HSE06-D3(BJ)//r2SCAN+rVV10 predicts that the reaction O-H* + MoO2Cl2 → O-MoO2Cl* + HCl at a full inhibitor layer of butylamine (bound by BuNH2 + OH* → C4H10N* + H2O; 3.6 per nm²) on amorphous Al2O3 surface bearing 7.2 OH groups per nm² (simulation cell cross-section 1.11 nm²) (remark: not checked against measurements; one patch of a glass that a learned potential made; the separated products may be too high; the slab has a lower form) has a reaction energy from the separated reactants to the separated products of -0.53 eV. optB88-vdW//r2SCAN+rVV10 gives the reaction RuO4 → RuO4* (in which the surface's Si-N bond parts) on amorphous Si3N4 with 4.3 NH2 and 4.3 NH per nm² (1.16 nm² cell) (remark: not checked against measurements; its edge-sharing tetrahedra may be unusually reactive; its electronic state is in doubt; one patch of a glass that a learned potential made; the slab has a lower form) an E(adsorbed products) − E(separated reactants), with the surface annealed of -1.12 eV. optB88-vdW//rev-vdW-DF2 predicts that the reaction AlCl4* → AlCl3* + Cl* on Al/Co-terminated CoAl(110) (remark: this method puts whole depositions too far uphill; a bond is so stretched that an adsorbate may be little more than its pieces) has a ΔrE for separately adsorbed species of -0.01 eV. rev-vdW-DF2 predicts that Sc(CH3C(CH2)CH3)I2* → ScI2* + CH3C(CH2)CH3* on the Al/Sc-terminated Al3Sc(111) surface (remark: this method puts whole depositions too far uphill) has a ΔrE for separately adsorbed species of 0.42 eV. rev-vdW-DF2 gives the reaction Rh(MeCp)* → Rh* + (MeCp)* on Rh(211) (remark: this method puts whole depositions too far uphill) a ΔrE for separately adsorbed species of 0.10 eV. optB88-vdW//rev-vdW-DF2 gives the reaction Al(N(CH3)2)Cl2* → Al(N(CH3)2)Cl* + Cl* on Al-terminated θ-CuAl2(001) (remark: this method puts whole depositions too far uphill) a ΔrE for separately adsorbed species of -0.05 eV. r2SCAN+rVV10//rev-vdW-DF2 gives the reaction Mo(NH2)Br4* → Mo(NH2)Br3* + Br* on Mo/N-terminated β-Mo2N(001) (remark: this method puts whole depositions too far uphill; may include the slab's own magnetism) a ΔrE for separately adsorbed species of -0.99 eV. HSE06-D3(BJ)//r2SCAN+rVV10 predicts that the reaction SiCl2(g) → SiCl2* (addition to dangling bonds; the Si atom bridges the two sites) at two neighbouring rebonded atoms at a step's foot (bare Si and bare Si) on clean Si(001)-(2×1) with rebonded SB steps (periodic surface cell, 4.73 nm²) (remark: not checked against measurements; a structure isn't fully relaxed; the steps were kept buckled, though a level form with spins is lower in some methods) has an E(product) − E(separated reactants) of -3.26 eV. optB88-vdW//rev-vdW-DF2 gives the transfer of CH3 from adsorbed Si(CH3)2(OC(CH3)(CHC(CH3)(O))) to the Ni(111) surface to leave adsorbed Si(CH3)(OC(CH3)(CHC(CH3)(O))) (remark: not checked against measurements) a ΔrE for separately adsorbed species of -0.07 eV. PBE0-D3(BJ) on r2SCAN+rVV10 geometries gives the reaction Si-N + NH3 → Si-NH2 + H-N of one molecule with one Si-N bond in amorphous Si2N2O (at one 1.79 Å bond picked for a low transition state, with the attacked Si bonded to 4 N, and the leaving N to 3 Si at angles of 93° and 156° to the bond) (remark: the same calculation in r2SCAN+rVV10 missed its lab check on reaction energies; a learned potential made the glass) an energy change on reaction, starting from the free gas and the gas-free glass (negative when favoured) of -0.71 eV. optB88-vdW//rev-vdW-DF2 predicts that CH2CO* dissociation to CH2C* + O* at the (0001) surface of cobalt (remark: not checked against measurements) has a ΔrE for separately adsorbed species of -0.78 eV. rev-vdW-DF2 predicts that the surface reaction CH2C(O)O* + O* ⟶ CHC(O)O* + OH* on the Ru(10-11) slab (remark: not checked against measurements) has a ΔrE for separately adsorbed species of 0.67 eV. RPBE//rev-vdW-DF2 predicts that the decomposition of N2H4* to NH2NH* + H* on the (110) surface of molybdenum precovered with ethylbenzene at 1.7 molecules per square nanometer (1.75 nm² cell, PhEt: ethylbenzene) (remark: not checked against measurements; the search may have missed a lower arrangement of the layer) has a ΔrE for separately adsorbed species of -1.31 eV. optB88-vdW//rev-vdW-DF2 gives the reaction CH2CH(CH2)O* + O* → CH2CH(CH)O* + OH* on Ir(211) (remark: not checked against measurements) a ΔrE for separately adsorbed species of 0.01 eV. r2SCAN+rVV10//rev-vdW-DF2 predicts that the reaction Ta(CH3)Cl* → TaCl* + CH3* on N-terminated ε-TaN(10-11) (remark: this method puts whole depositions too far uphill) has a ΔrE for separately adsorbed species of 0.06 eV. r2SCAN+rVV10 gives the reaction P (second layer) + Si (top layer) → P (top layer) + Si (second layer) (direct exchange between the top two layers; the two bonded atoms swap places directly, with no adatom or vacancy to help) on clean Si(001)-2×1 (2.36 nm² cell) (remark: not checked against measurements; a bare dimer is flat rather than buckled in some state; a structure isn't fully relaxed) a net energy change on reaction, ΔE of -0.66 eV. r2SCAN+rVV10 gives the reaction BH3(g) → BH2* + H* (dissociative adsorption; BH2 goes to the Ge atom and H to the Si atom) at the two atoms of one dimer (bare Si and bare Ge) on clean Si(001)-(2×1) (periodic surface cell, 2.36 nm²) (remark: not checked against measurements; other bonds change too) an E(product) − E(separated reactants) of -1.93 eV. RPBE//rev-vdW-DF2 gives the elementary step W(CH2)(CH3)* + * → W(CH3)* + CH2* on W(110) (remark: this method puts whole depositions too far uphill) a ΔrE for separately adsorbed species of -0.25 eV. r2SCAN on r2SCAN+rVV10 geometries predicts that the reaction P-O + H2 → P-H + H-O of one molecule with one P-O bond in PSG with a 1:8 P:Si atomic ratio (modeled as Si32P4O74) (at one 1.55 Å bond chosen for a low-energy saddle point, where the P under attack has 4 O neighbours and the leaving O has 1 P and 1 Si, its other bond lying at 147° to this one) (remark: the same calculation in r2SCAN+rVV10 missed its lab check on reaction energies; the glass is a bond-switching model) has an energy change on reaction, starting from the free gas and the gas-free glass (negative when favoured) of 0.75 eV. optB88-vdW//r2SCAN+rVV10 gives the reaction Ru(EtCp)(NC4H4) → RuC11H13N(H)* (in which the surface's O-H bond parts, with what it took from the surface in brackets; Ru(EtCp)(NC4H4) = (ethylcyclopentadienyl)(pyrrolyl)ruthenium) on amorphous Ta2O5 surface bearing 4.7 OH groups per nm² (simulation cell cross-section 1.27 nm²) (remark: not checked against measurements; one patch of a glass that a learned potential made; the path is probably at a poor site; the slab has a lower form) an adsorbed-product state energy with respect to the isolated reactants of -1.94 eV. optB88-vdW//rev-vdW-DF2 gives the surface reaction IrI3* → IrI2* + I* on the Si-terminated IrSi(011) surface (axes b < a < c) (remark: this method puts whole depositions too far uphill) a ΔrE for separately adsorbed species of -0.51 eV. RPBE//rev-vdW-DF2 gives CH3C(CH2)NC(CH3)NCCH2_ad → CH2C(CH2)NC(CH3)NCCH2_ad + H_ad on δ-Ni2Si (100) (Ni-terminated, axes b < a < c) (remark: not checked against measurements) a ΔrE for separately adsorbed species of 0.39 eV. rev-vdW-DF2//r2SCAN+rVV10 predicts that the reaction C (second layer) + Si (top layer) → C (top layer) + Si (second layer) (direct exchange between the top two layers; the two bonded atoms swap places directly, with no adatom or vacancy to help) on Cl-covered Si(001)-2×1, strained by +3.0% in its plane (2.51 nm² cell) (remark: not checked against measurements) has a net energy change on reaction, ΔE of 1.09 eV. rev-vdW-DF2 gives the reaction Al(EtCp)I2* → AlI2* + (EtCp)* on Al/Ir-terminated IrAl(110) (remark: this method puts whole depositions too far uphill) a ΔrE for separately adsorbed species of 0.17 eV. r2SCAN+rVV10//rev-vdW-DF2 predicts that the reaction SiI2* → SiI* + I* on Ni/Si-terminated NiSi(111) (remark: not checked against measurements; the surface itself rearranges; a bond is so stretched that an adsorbate may be little more than its pieces) has a ΔrE for separately adsorbed species of -0.85 eV. rev-vdW-DF2 predicts that CH3C(O)CC(CH3)O* → CH3CCC(CH3)O* + O* on Ru/Si-terminated RuSi(110) with the CsCl structure (remark: not checked against measurements) has a ΔrE for separately adsorbed species of -0.03 eV. r2SCAN+rVV10//rev-vdW-DF2 gives the reaction of adsorbed H2O with adsorbed Br to give adsorbed HBr and OH on the Si-terminated hexagonal MoSi2(10-11) surface (remark: not checked against measurements; the surface itself rearranges) a ΔrE for separately adsorbed species of 0.49 eV. optB88-vdW//rev-vdW-DF2 gives the surface dissociation step CHCHNH* + * → CHCHN* + H* on Al/Ni-terminated NiAl(110) (remark: not checked against measurements) a ΔrE for separately adsorbed species of 0.29 eV. r2SCAN+rVV10 predicts that the reaction CH3* + H* → CH4(g) (recombinative desorption) at two neighbouring top atoms (Ga-CH3 and Ga-H) on otherwise hydrogen-terminated GaN(0001) surface with one substitutional aluminum atom on the nearest same-sublattice top-layer site not bonded to the reaction site (fractional H surface coverage 0.75, slab supercell with 1.05 nm² surface area per side) (remark: not checked against measurements) has an energy change of reaction, final state = separated products of 2.11 eV, an energy of reaction to the adsorbed products (desorption not included) of 2.02 eV and a desorption energy of the gaseous product of 0.09 eV. r2SCAN+rVV10 predicts that the reaction Si-H + HF → Si-F + H2 of one molecule with one Si-H bond in hydrogenated a-SiC containing 42 atom % H (Si40C44H60 supercell) (at one Si–H bond of length 1.5 Å chosen for an energetically low product, with nearest neighbours 1 H and 3 C for the attacked atom and 1 Si for the leaving atom) (remark: this method missed its lab check on reaction energies; the glass is a bond-switching model) has an E_products − E_reactants (free molecule and empty glass as reactants, byproduct removed to the gas phase) of -1.56 eV. r2SCAN+rVV10//rev-vdW-DF2 predicts that the reaction HCO* → CH* + O* on Si-terminated NiSi2(111) (remark: not checked against measurements) has a ΔrE for separately adsorbed species of 0.21 eV. RPBE//r2SCAN+rVV10 gives the etch step *AgCl + *Cl → AgCl2(g) (the Ag is an adatom, and takes Cl from the terrace) on Ag(111) with 3.5×10¹⁴ Cl/cm² on its terrace (1.15 nm^2 surface supercell) (remark: not checked against measurements) a reaction energy to the most stable adsorbed product state found of -0.34 eV.